| Crystal | Case | Theory | Remark | ΔE_seg from a bulk Cu interstitial site (negative = attractive) [eV] |
|---|---|---|---|---|
| N solute at the Σ13 (320)/[001] symmetrical tilt grain boundary of fcc Cu | on the Cu site under the strongest compression, 1 solute/0.69 nm² | r2SCAN meta-GGA | this method missed its lab check | -0.32 |